| formula | space group | functional | remark | E_mix (ref. CaO and CaTe, both Fm-3m) [meV per atom] |
|---|---|---|---|---|
| Ca4TeO3 | Pm-3m | PBEsol0 | doubtful: it includes the strain energy of another functional's geometry | 740.1 |